Calculated properties

compound  symmetry  system  method  remark  result
r-BN  #160  sheet, 2L  rev-vdW-DF2  -  hole conductivity effective mass (directional harmonic mean) 1.305 m0
AlCu₃In₂O₆  #12  -  DFT (LDA)  doubtful  hole conductivity effective mass (directional harmonic mean) 1.527 m0
BiSb₂ScTe₆  #8  sheet, layer number N = 1  DFT (LDA)  -  hole conductivity effective mass (directional harmonic mean) 0.861 m0
MgSn2PbO4  I4mm  -  DFT (LDA)  doubtful  hole conductivity effective mass (directional harmonic mean) 1.506 m0; highest Γ-point phonon frequency of the simulation cell 567.7 cm⁻¹
ordered Mg₀.₅Zn₀.₅Br₂  #10  sheet, 2L  PBE+D3(BJ)  doubtful  hole conductivity effective mass (directional harmonic mean) 0.915 m0
NaLi3AgCl3Br2  Imm2  -  DFT (PBEsol)  doubtful  hole conductivity effective mass (directional harmonic mean) 1.487 m0
ordered W₀.₅Mo₀.₅S₂  #8  sheet, layer number N = 1  DFT (LDA)  -  hole conductivity effective mass (directional harmonic mean) 0.500 m0
Si3C2Ge  C2221  -  DFT (PBE)  -  hole conductivity effective mass (directional harmonic mean) 0.370 m0
AlO₃Y  #156  -  DFT (PBEsol)  -  hole conductivity effective mass (directional harmonic mean) 1.280 m0
α-AsGaO₄  -  -  DFT (PBEsol)  doubtful  hole conductivity effective mass (directional harmonic mean) 3.501 m0
ordered Zn₀.₄Cd₀.₆S₀.₂Se₀.₄Te₀.₄  #8  -  GLLB-SC  doubtful  hole conductivity effective mass (directional harmonic mean) 0.513 m0
ZnCd4S4Se  Cm  -  DFT (PBE)  -  hole conductivity effective mass (directional harmonic mean) 0.326 m0; mixing enthalpy with respect to Imm2 Cd₅S₄Se and Imm2 Zn₅S₄Se 8.630 meV atom⁻¹
Sr4Zr3SnO12  P4/m  -  DFT (LDA)  doubtful  hole conductivity effective mass (directional harmonic mean) 2.422 m0
Ba2CaHf2ZrO9  Amm2  -  DFT (PBEsol)  doubtful  hole conductivity effective mass (directional harmonic mean) 1.267 m0
ordered Al₀.₇₅Ga₀.₂₅As  #215  -  DFT (PBEsol)  -  hole conductivity effective mass (directional harmonic mean) 0.195 m0
In3Al2GaN6  C2/m  -  DFT (LDA)  -  hole conductivity effective mass (directional harmonic mean) 0.586 m0